Computed values

* Cu (#225): vdW-DF-C09 N(E) within ~0.2 eV of E_F 0.285 states/eV per atom, ⟨v_F⟩ 11.37 10⁵ m/s
* NbS4Se4TaZr2, sheet, strained -0.75% along both in-plane axes: GFN1-xTB (tight binding) N(E) within ~0.2 eV of E_F 1.004 states/eV per atom, energy difference ΔE with respect to the unstrained lattice 0.488 meV/atom, average in-plane stress (tensile positive) -0.393 N/m
* ClMn2Sb (#156): PBEsol (remark: doubtful: the cell's symmetry or starting geometry may have kept it from a lower structure) N(E) within ~0.2 eV of E_F 0.515 states/eV per atom, ⟨v_F⟩ 2.686 10⁵ m/s, near-E_F spin polarization -52.17 %, largest atomic spin magnetic moment 4.193 μ_B
* TiPdSi2 (P21/m): TPSS N(E) within ~0.2 eV of E_F 0.327 states/eV per atom
* CV2 (P-3m1), +1.5% biaxial strain in the (0001) plane: PBE N(E) within ~0.2 eV of E_F 0.562 states/eV per atom, ⟨v_F⟩ 2.170 10⁵ m/s
* Ag5CuSn2 intermetallic (#6), uniaxially strained by +1% along [100], zero transverse strain: PBEsol N(E) within ~0.2 eV of E_F 0.272 states/eV per atom, energy difference ΔE with respect to the unstrained lattice 0.779 meV/atom, stress along the uniaxial loading direction (positive for tension) 1.397 GPa
* AlNi intermetallic (#123), in the unit cell of AlCu: LDA N(E) within ~0.2 eV of E_F 0.492 states/eV per atom, ⟨v_F⟩ 6.462 10⁵ m/s, largest atomic spin magnetic moment 0.000 μ_B
* MoReS2Te2 (#187), pressure: 4.5 GPa: PBE+D3(BJ) N(E) within ~0.2 eV of E_F 0.445 states/eV per atom